Calculated properties

interstitial H near the interface of SiO2 on Si0.5Ge0.5(001) strained to Si, 5.4 Å into the amorphous SiO2 from interface 1, bonded to 1 O at charge +1, bonded to 1 Si at charge -1 / HISS (remark: one site in one model; its depth differs with its charge; the same calculation in HSE06 missed its lab check) / transition level above valence band of Si0.5Ge0.5 (+1/-1) 0.62 eV